First-principles data

When NaAgS in P-6m2 is calculated with MS0, the formation energy is -0.58 eV/atom.

When AgAl₇ in C2/m, no. 12 is calculated with DFT-r2SCAN, the mean bond length between the Ag site and its 12 nearest neighbours is 2.840 Å.

When Li₂CdSnTe₃Se in Cm, no. 8 is calculated with DFT-PBEsol, the V/N is 30.1 A^3/atom.

We ran DFT-PBEsol on Cs2NiBr5 in I4mm and found that its total magnetic moment per atom is 0.12 μ_B/atom.